Calculations on Ag on Zn's site next to Na on Zn's site in wurtzite ZnO (P63mc) (charge -1, spin 1/2, about Cs symmetry, nucleus: Zn with 4 O at 1.92 to 1.98 Å, 3.11 Å from the atom with the most spin, mean of 2 alike) with DD-PBE0 on HSE06 geometries (remark: sensitive to the k-mesh; the isotropic part lacks core polarization) yield an isotropic hyperfine coupling constant of ⁶⁷Zn of -2.29 MHz and an axial hyperfine parameter b(⁶⁷Zn) (where A∥ = a + 2b) of -0.47 MHz. Calculations on V_O–Zn_Al in α-alumina (R-3c, #167) (charge 0, spin 1/2, about C1 symmetry, nucleus: Zn with 4 O at 1.96 to 2.17 Å, part of the defect and with the most spin) with DFT-HSE06 (remark: the isotropic part lacks core polarization) yield an isotropic hyperfine coupling constant of ⁶⁷Zn of 218 MHz and an axial hyperfine parameter b(⁶⁷Zn) (where A∥ = a + 2b) of 11.2 MHz. Calculations on Zn_In–N_O in cubic indium oxide (charge +3, spin 1/2, on the In site with 6 O at a mean 2.19 Å, about C1 symmetry, nucleus: Zn with 1 N at 1.93 Å and 3 O at 1.93 to 1.95 Å, part of the defect, 1.93 Å from the atom with the most spin) with r2SCAN on HSE06 geometries (remark: the isotropic part lacks core polarization) yield an isotropic hyperfine coupling constant of ⁶⁷Zn of 12.2 MHz and an axial hyperfine parameter b(⁶⁷Zn) (where A∥ = a + 2b) of 5.43 MHz.